GeSi2N4 [P21/m], (001) biaxial strain, ε = -1% by DFT-LDA → V/N 10.7 A^3/atom
CuS2 [Cmcm], at 20 GPa by LDA (VWN) → near-Fermi-level density of states (DOS, window half-width ≈ 0.2 eV) 0.401 states/eV per atom